DFT results

r2SCAN+rVV10 predicts that magnesium sulfide (MgS) (space group F-43m, cubic) has a formation enthalpy of -1.64 eV per atom. In the lab, MgS (niningerite, Fm-3m) shows a formation enthalpy of -348 kJ/mol (298.15 K).